gas-phase dissociative ionization e⁻ + NMe2Pr → nPr + NMe2⁺ (rearranged) + 2 e⁻, parent molecule: N,N-dimethylpropylamine
functional: B2GP-PLYP-D3(BJ)//ωB97X-D3(BJ)
remark: this method's mean absolute error is over its lab check's limit
thermochemical threshold energy at 0 K: 8.93 eV